formula; symmetry; case; method; remark; average change in arsenic 3d binding energy from its perfect-crystal value for 2 atoms 1.2 Å from the defect center (initial-state approximation) [eV]; average change in arsenic 3d binding energy from its perfect-crystal value for 2 atoms 3.7 Å from the defect center (initial-state approximation) [eV]; average change in arsenic 3d binding energy from its perfect-crystal value for 2 atoms 4.0 Å from the defect center (initial-state approximation) [eV]; average change in arsenic 3d binding energy from its perfect-crystal value for 2 atoms 4.2 Å from the defect center (initial-state approximation) [eV]
zinc-blende GaAs; F-43m; interstitial As, charge -1; DFT-r2SCAN; "such values missed their lab check; one k-point can split like atoms by about 0.3 eV"; -1.12; -0.22; -0.39; -0.34